When Cr2InSe4 in I4_1/amd, No. 141 is calculated with LDA, the electronic density of states near the Fermi level (within about 0.4 eV) is 0.358 states/eV per atom, the spin polarisation near the Fermi level is 30.06 % and the maximum spin magnetic moment on a single atom is 3.439 μ_B.
When a Nb atom occupying a Ta lattice site (Nb(Ta)) in TaVN in P3m1, No. 156 (1 in 9) is calculated with MVS, the electronic density of states near the Fermi level (within about 0.4 eV) is 0.512 states/eV per atom.
When Y5CS5 in C2/m, No. 12 is calculated with r²SCAN+rVV10, the electronic density of states near the Fermi level (within about 0.4 eV) is 0.199 states/eV per atom.
When V2Ta3Nb2C7 in R3m, No. 160 is calculated with r²SCAN+SOC, the electronic density of states near the Fermi level (within about 0.4 eV) is 0.383 states/eV per atom.
When CaInGe in P6_3/mmc, No. 194 is calculated with r²SCAN+SOC, the electronic density of states near the Fermi level (within about 0.4 eV) is 0.188 states/eV per atom.
We ran r2SCAN on the neutral vanadium vacancy (Vac(V)) in V6MnIn in Pm-3, No. 200 (32-atom cell) and found that its electronic density of states near the Fermi level (within about 0.4 eV) is 1.041 states/eV per atom.
We ran r2SCAN on Pt8PdAl2 in P-1, No. 2 and found that its electronic density of states near the Fermi level (within about 0.4 eV) is 0.664 states/eV per atom.
When Rh2In2Sn in P4/mbm, No. 127 is calculated with r²SCAN+D3(BJ)-ATM, the electronic density of states near the Fermi level (within about 0.4 eV) is 0.411 states/eV per atom.